DFT results

## Hf3ZrNi6 (space group Cm)
r²SCAN+rVV10 results
ΔH_f: -0.39 eV per atom